Calculated properties

Ca2NiCu (R3m); r2SCAN+rVV10; permittivity at 633 nm (ε1): -3.4; permittivity at 633 nm (ε2): 9.1
CaMnMo2O8 (No. 119); r2SCAN+U; net magnetic moment: 0.00 μB per atom
ordered W0.4Mo0.6 (No. 139); DFT (r2SCAN); plasma frequency: 7.45 eV; rms Fermi velocity: 8.32 ×10⁵ m/s; resistivity times mean free path: 7.94 ×10⁻¹⁶ Ω m²; lowest plasma frequency: 7.44 eV; highest plasma frequency: 7.47 eV; resistivity times mean free path along best axis: 7.78 ×10⁻¹⁶ Ω m²
ZrCrGe2 (No. 55); DFT (r2SCAN); formation energy: -0.48 eV per atom
ordered KBa0.5Ca0.5Sb (No. 26); r2SCAN+rVV10; hole mass (along c): 0.56 m_e; hole mass (along a): 0.80 m_e; hole mass (along b): 34 m_e
Mg14NbSb (No. 38); DFT (r2SCAN); quadrupole coupling size (Sb): 123 MHz; highest NQR line (Sb): 36.6 MHz
ZrMn2P2 (No. 139); DFT (r2SCAN); formation energy: -0.78 eV per atom
Li3YSe3 (No. 148); DFT (r2SCAN); bulk modulus: 41 GPa
C14H14BrF3O2 (No. 2); r2SCAN+rVV10; formation energy: -0.35 eV per atom
Sr2YFe2AlO7 (Ima2); r2SCAN+U; mean Bader charge (Sr): 1.60 e; mean Bader charge (Y): 2.20 e; mean Bader charge (Fe): 1.35 e; mean Bader charge (Al): 2.55 e; mean Bader charge (O): -1.52 e
Sr2TiPd3As4 (No. 115); DFT (r2SCAN); electrons per atom (filled shells, As 4p): 3.9; band centre from the Fermi level (filled shells, As 4p): -3.64 eV
Zr3NbSe8 (R-3m); r2SCAN+rVV10; field gradient Vzz (Zr): -3.41 ×10²¹ V/m²; field gradient's asymmetry (Zr): 0.58; quadrupole coupling size (Zr): 14.5 MHz; highest NQR line (Zr): 4.12 MHz; field gradient Vzz (Nb): -4.22 ×10²¹ V/m²; field gradient's asymmetry (Nb): 0.00
Pd3PtSn (No. 62); DFT (r2SCAN); formation energy: -0.39 eV per atom
RaGdCuS3 (No. 63); DFT (r2SCAN); nearest neighbours (Cu–S): 2.33 Å; nearest neighbours (Gd–S): 2.73 Å; nearest neighbours (Ra–S): 3.23 Å
Pd2Sn8Sb (P1); DFT (r2SCAN); resistivity times mean free path along worst axis: 29.4 ×10⁻¹⁶ Ω m²
YIrSn2 (No. 63); DFT (r2SCAN); elastic constant (C11): 191 GPa; elastic constant (C12): 64.9 GPa; elastic constant (C13): 114 GPa; elastic constant (C22): 134 GPa; elastic constant (C23): 80.2 GPa; elastic constant (C33): 134 GPa
Rb2Ag2SrBr6 (C2/m); r2SCAN+rVV10 shifted to the HSE06 gap; refractive index at 589 nm (at 10° from c): 1.76; refractive index at 589 nm (along b): 1.79; refractive index at 589 nm (at 19° from a): 1.84
CaCu2In3 (No. 191); DFT (r2SCAN); width of hyperbolic range: 0.00 eV; mean interband ε2 from 800 to 2500 nm: 33
CrRh2Pd (R-3m); DFT (r2SCAN); unscreened plasma energy of free electrons: 5.88 eV; lowest plasmon: 9.10 eV; plasmonic quality −ε1/ε2 at 633 nm: 0.52; sunlight absorbed by an opaque piece: 25 %; daylight through a 10 nm film: 13 %; mean interband ε2 from 800 to 2500 nm: 70
Ba5PbP2 (No. 140); r2SCAN+rVV10; bulk modulus: 27 GPa
RbPtNpS3 (Cmcm); r2SCAN+rVV10; volume: 24.2 Å³ per atom
TaPdP2 (Pnma); DFT (r2SCAN); mean interband ε2 from 800 to 2500 nm: 33
Mg2(BO3)F (No. 62); r2SCAN with spin–orbit coupling; r2SCAN gap with the coupling: 5.41 eV
Sc2ZrGa6 (P6/mmm); DFT (r2SCAN); electrons per atom (filled shells, Ga 4p): 2.3; band centre from the Fermi level (filled shells, Ga 4p): -3.84 eV
HfRuAl (No. 189); DFT (r2SCAN); field gradient Vzz (Hf): 9.54 ×10²¹ V/m²; field gradient's asymmetry (Hf): 0.02; quadrupole coupling size (Hf): 778 MHz; highest NQR line (Hf): 167 MHz; field gradient Vzz (Al): 1.36 ×10²¹ V/m²; field gradient's asymmetry (Al): 0.81
VCoRuIr (No. 47); DFT (r2SCAN); mean spins with what they induce (Co): 1.09 μB
Ta4CrMn (No. 123); DFT (r2SCAN); log moment slope with log volume: 11.1; hydrostatic bulk modulus: 222 GPa
AgBSe2 (No. 2); hybrid DFT (HSE06); theoretical band gap: 2.01 eV
Ti4AlGe7 (No. 119); DFT (r2SCAN); states at the Fermi level per eV per atom of its element (Ti 3d): 0.51; states at the Fermi level per eV per atom of its element (Al 3p): 0.061; states at the Fermi level per eV per atom of its element (Ge 4s): 0.005; states at the Fermi level per eV per atom of its element (Ge 4p): 0.068
Sc4Pt3In (P4/mmm); DFT (r2SCAN); colour CIELAB (L*): 65; colour CIELAB (a*): 12; colour CIELAB (b*): 10; colour CIELAB (C*): 16
Y6ScPd3 (No. 36); DFT (r2SCAN); site moments (Sc): -0.03 μB
NdCrAsO (P4/nmm); DFT (r2SCAN); mean Bader basin volume (Nd): 17.7 Å³; mean Bader basin volume (Cr): 13.6 Å³; mean Bader basin volume (As): 28.1 Å³; mean Bader basin volume (O): 13.1 Å³